Q: What does transition-state theory on optB88-vdW//r2SCAN+rVV10 give for tetrakis(dimethylamido)hafnium adsorbed on a full inhibitor layer of benzenethiol (bound by PhSH + OH* → C6H5S* + H2O; 4.2 per nm²) on amorphous HfO₂ surface bearing 6.7 OH groups per nm² (1.19 nm² cell) (remark: not checked against measurements; one patch of a glass that a learned potential made; with estimated vibrations)?
A: The Arrhenius parameter Ea of molecular desorption at 250 °C is 0.89 eV, the log10 of the molecular desorption rate constant in s⁻¹ at 150 °C is 8.5, the log10 of the molecular desorption rate constant in s⁻¹ at 250 °C is 10.5 and the log10 of the molecular desorption rate constant in s⁻¹ at 350 °C is 11.9.